Calculated properties

We ran hybrid DFT (HSE06) on a substitutional Na atom in diamond (carbon) (charge 0, spin 3/2, about Td symmetry, nucleus: Na with 12 C at 1.90 to 2.57 Å, part of the defect, 1.9 Å from the atom with the most spin) and found that its CQ(²³Na) is 0.00 MHz, its local spin population from Voronoi analysis is 0.155 electrons, its s-orbital spin population in the atom's PAW sphere is -0.015 electrons and its spin-up minus spin-down p occupation in the atom's PAW sphere is 0.127 electrons.

We ran DD-PBE0 on HSE06 geometries on a pair made of a Na interstitial defect and Zr at the Si position in low quartz (silica) (charge 0, spin 1/2, about C1 symmetry, nucleus: Na with 6 O at 2.14 to 2.47 Å, part of the defect, 3.16 Å from the atom with the most spin) (remark: this charge is never the stable one; the sign means little, as η is near 1) and found that its CQ(²³Na) is 5.46 MHz.